Calculated properties

At the r2SCAN meta-GGA level, monoclinic Au2PtCoLa6 (space group P2_1/c) shows a field gradient Vzz (Au) of -12.3 ×10²¹ V/m², a field gradient's asymmetry (Au) of 0.94, a quadrupole coupling size (Au) of 162 MHz and a highest NQR line (Au) of 92.4 MHz.

At the r2SCAN + SOC level, tetragonal Pt12Ni3Fe (space group P4/mmm) shows a magnetic anisotropy constant of -1.46 MJ/m³ and a magnetic anisotropy energy of -0.52 meV per magnetic atom.

At the GW (G0W0 from r2SCAN) level, tetragonal thorium nitride bromide (space group P4/nmm) shows a calculated least direct gap of 4.12 eV, a calculated band gap with spin-orbit coupling of 3.86 eV and a calculated least direct gap with spin-orbit coupling of 4.00 eV.

At the r2SCAN+U shifted to the HSE06 gap level, NiFeTeO6 (space group P42nm) shows a refractive index at 589 nm of 0.90.

According to r2SCAN meta-GGA, orthorhombic ZnAuAg4 (space group Amm2) has a field gradient Vzz (Au) of -6.20 ×10²¹ V/m², a field gradient's asymmetry (Au) of 0.05, a quadrupole coupling size (Au) of 82.0 MHz and a highest NQR line (Au) of 41.0 MHz.

At the r2SCAN + SOC level, Ni3Cu (space group R-3m) shows a magnetic anisotropy constant of 0.57 MJ/m³ and a magnetic anisotropy field of 3.6 T.

According to r2SCAN + SOC, hexagonal Al9Fe2Sr (space group P6/mmm) has an orbital moments (spins along c, Fe) of 0.023 μB and an orbital moments (spins along a, Fe) of 0.031 μB.

At the r2SCAN meta-GGA level, tetragonal copper bismuthate (space group I4cm) shows a rms displacement along one axis at 0 K (Bi) of 0.032 Å, a rms displacement along one axis at 0 K (Cu) of 0.040 Å and a rms displacement along one axis at 0 K (O) of 0.059 Å.

At the r2SCAN + SOC level, rhombohedral Fe3Mg2P (space group R-3m) shows a magnetic anisotropy constant of -0.58 MJ/m³ and a magnetic anisotropy energy of -0.099 meV per magnetic atom.

At the r2SCAN + SOC level, ScMn6Sn2Ge4 (space group P6/mmm) shows a magnetic anisotropy constant of -0.83 MJ/m³ and a magnetic anisotropy energy of -0.17 meV per magnetic atom.

According to HSE06 + SOC, orthorhombic Al2Ca3Ge2 (space group Immm) has a undoped Seebeck coefficient (300 K) of -1 μV/K.

According to r2SCAN meta-GGA, La2RhIr3Ga4 (space group P-4m2) has a field gradient's asymmetry (La) of 0.26.

At the r2SCAN with HSE06 band edges level, a Nb atom occupying a Ti lattice site in hexagonal Ti3Mg2O8 (space group P6_3mc) (in the growth that favours it most) (remark: further charges may be stable) shows a formation energy with Fermi level in mid gap of -1.21 eV.

At the r2SCAN meta-GGA level, tetragonal CoFeSrSi2 (space group I-4m2) shows a Curie temperature of 171 K and a magnon bandwidth of 432 meV.

At the r2SCAN meta-GGA level, tetragonal HgNa2O2 (space group I4/mmm) shows a quadrupole coupling size (Hg) of 734 MHz and a highest NQR line (Hg) of 367 MHz.

At the r2SCAN+rVV10 level, rhombohedral InCe3K4S8 (space group R-3m) shows a mean Bader charge (K) of 0.80 e, a mean Bader charge (Ce) of 1.89 e, a mean Bader charge (In) of 1.40 e and a mean Bader charge (S) of -1.29 e.